First-principles data

| crystal | system | functional | remark | (+4/+3) charge transition level above the VBM of amorphous La2O3 [eV] |
|---|---|---|---|---|
| O vacancy with added NH near the a-La2O3/a-SiO2 interface | 0.5 Å into the amorphous La2O3 from interface 1 | HSE | one site in one model; a metastable level; the passivant doesn't stay bonded at the defect; includes a wider rearrangement of the stack; an unsure charge correction; its depth differs with its charge; this method missed its lab check | 1.22 |